r2SCAN+rVV10 predicts that KCeMnTe3 [#63] has a Mn–Te nearest-neighbor distance of 2.70 Å, a Ce–Te nearest-neighbor distance of 3.19 Å and a K–Te nearest-neighbor distance of 3.55 Å.
r²SCAN predicts that CuMg14ZnO16 [#47] has a Cu–O nearest-neighbor distance of 2.02 Å, a Mg–O nearest-neighbor distance of 2.03 Å and a Zn–O nearest-neighbor distance of 2.10 Å.
r²SCAN gives BaLaCuCmO5 [#65] a Cu–O nearest-neighbor distance of 1.92 Å, a nearest-neighbour distance d(Cm–O) of 2.32 Å, a La–O nearest-neighbor distance of 2.36 Å and a Ba–O nearest-neighbor distance of 2.92 Å.
r²SCAN gives NiPt12Zn3 [#123] a Ni–Pt nearest-neighbor distance of 2.72 Å, a distance between nearest platinum atoms of 2.72 Å and a Pt–Zn nearest-neighbor distance of 2.74 Å.
r²SCAN gives Ba12Rh2Ag5 [#12] a Ba–Rh nearest-neighbor distance of 2.99 Å and a Ba–Ag nearest-neighbor distance of 3.26 Å.
r²SCAN gives KAm(NH2)4 [C2/c] a N–H nearest-neighbor distance of 1.02 Å, an Am–N nearest-neighbor distance of 2.42 Å and a K–N nearest-neighbor distance of 2.87 Å.
r²SCAN gives Sc8CTe4Se3 [#166] a Sc–C nearest-neighbor distance of 2.35 Å, a Sc–Se nearest-neighbor distance of 2.67 Å and a Sc–Te nearest-neighbor distance of 2.93 Å.
r²SCAN predicts that TiNi12Si3 [#123] has a distance between nearest nickel atoms of 2.44 Å, a Ni–Si nearest-neighbor distance of 2.44 Å and a Ti–Ni nearest-neighbor distance of 2.47 Å.